First-principles data

r²SCAN gives Mn3Ni4Ga (I4/mmm) a single-crystal elastic constant C11 of 261 GPa, a single-crystal elastic constant C12 of 45.7 GPa, a single-crystal elastic constant C13 of 155 GPa, a single-crystal elastic constant C33 of 198 GPa, a single-crystal elastic constant C44 of 126 GPa and a single-crystal elastic constant C66 of 71.0 GPa. r2SCAN+rVV10 predicts that MgInBr3 (Pnma) has a single-crystal elastic constant C44 of 12.1 GPa, a single-crystal elastic constant C55 of 12.3 GPa and a single-crystal elastic constant C66 of 18.3 GPa. r²SCAN predicts that Ni3Pt2Ga2 (C2/m) has a single-crystal elastic constant C46 of 0.5 GPa. r²SCAN gives PtGeO4 (P2/m) a single-crystal elastic constant C46 of 68.2 GPa. r²SCAN predicts that SrMg3Ga (P21/m) has a single-crystal elastic constant C46 of -1.2 GPa. r2SCAN+rVV10 predicts that Na2S·5H2O (Cmcm) has a single-crystal elastic constant C11 of 54.4 GPa, a single-crystal elastic constant C12 of 22.4 GPa, a single-crystal elastic constant C13 of 23.2 GPa, a single-crystal elastic constant C22 of 47.1 GPa, a single-crystal elastic constant C23 of 16.6 GPa and a single-crystal elastic constant C33 of 59.1 GPa. r2SCAN+U predicts that Fe3OF5 (Cmmm) has a single-crystal elastic constant C11 of 202 GPa, a single-crystal elastic constant C12 of 39.1 GPa, a single-crystal elastic constant C13 of 106 GPa, a single-crystal elastic constant C22 of 237 GPa, a single-crystal elastic constant C23 of 93.4 GPa and a single-crystal elastic constant C33 of 194 GPa. r²SCAN predicts that TiCoNiIr (Pmmm) has a single-crystal elastic constant C11 of 308 GPa, a single-crystal elastic constant C12 of 186 GPa, a single-crystal elastic constant C13 of 159 GPa, a single-crystal elastic constant C22 of 358 GPa, a single-crystal elastic constant C23 of 175 GPa and a single-crystal elastic constant C33 of 330 GPa. r²SCAN gives DyMg2Cu9 (P63/mmc) a single-crystal elastic constant C11 of 179 GPa, a single-crystal elastic constant C12 of 82.9 GPa, a single-crystal elastic constant C13 of 76.9 GPa, a single-crystal elastic constant C33 of 192 GPa and a single-crystal elastic constant C44 of 42.7 GPa. r²SCAN gives Y3Zn7Ga4 (C2/m) a single-crystal elastic constant C46 of -7.9 GPa. r²SCAN predicts that SrV2O6 (C2/c) has a single-crystal elastic constant C11 of 50.3 GPa, a single-crystal elastic constant C12 of 33.4 GPa, a single-crystal elastic constant C13 of 16.5 GPa, a single-crystal elastic constant C22 of 38.3 GPa, a single-crystal elastic constant C23 of 8.5 GPa and a single-crystal elastic constant C33 of 68.9 GPa. r²SCAN gives ZnH4C4O4 (C2) a single-crystal elastic constant C46 of 1.1 GPa. r²SCAN gives Bi2Pd3O8 (C2/m) a single-crystal elastic constant C11 of 165 GPa, a single-crystal elastic constant C12 of 93.1 GPa, a single-crystal elastic constant C13 of 117 GPa, a single-crystal elastic constant C22 of 213 GPa, a single-crystal elastic constant C23 of 102 GPa and a single-crystal elastic constant C33 of 229 GPa. r²SCAN predicts that Sc2Cu3Zn (P63/mmc) has a single-crystal elastic constant C11 of 181 GPa, a single-crystal elastic constant C12 of 72.4 GPa, a single-crystal elastic constant C13 of 72.1 GPa, a single-crystal elastic constant C33 of 198 GPa and a single-crystal elastic constant C44 of 38.7 GPa. r²SCAN gives Ba8CuSi16 (Pm) a single-crystal elastic constant C44 of 19.6 GPa, a single-crystal elastic constant C55 of 25.0 GPa, a single-crystal elastic constant C66 of 22.8 GPa, a single-crystal elastic constant C15 of 1.6 GPa, a single-crystal elastic constant C25 of 0.5 GPa and a single-crystal elastic constant C35 of 2.9 GPa. r²SCAN predicts that EuNi12B6 (R-3m) has a single-crystal elastic constant C11 of 336 GPa, a single-crystal elastic constant C12 of 128 GPa, a single-crystal elastic constant C13 of 122 GPa, a single-crystal elastic constant C33 of 332 GPa, a single-crystal elastic constant C44 of 109 GPa and a single-crystal elastic constant C14 of -15.3 GPa.